Hf4AgZnAlGa5 (P-1) | PW91 (remark: doubtful: it includes the strain energy of another functional's geometry) | ΔH_mix relative to Hf4AgZnAl6 (C2/m) and Hf4AgZnGa6 (C2/m): -3.253 meV atom⁻¹